reconstructed a-SiO2 surface with free OH groups, further modified with 0.7 HF per nm², recoil ejection of SiF(OH) from the surface, outward momentum normal to the surface imparted to the entire SiF(OH) moiety, attached via 2 Si–O bonds with its Si lying 1.39 Å beneath the topmost atom, 1.45 nm² simulation cell, 0 K by DFT (r2SCAN) (remark: a learned potential made the glass) -> mean Si–O anchoring bond length, pre-kick 1.62 Å, Si-O bond distance internal to the group, pre-kick 1.60 Å, Si-F bond distance internal to the group, pre-kick 1.58 Å, O-H bond distance internal to the group, pre-kick 0.97 Å, sum of Bader charges over the group's atoms prior to recoil 1.61 e, Bader partial charge on the recoil silicon atom before it is kicked 3.24 e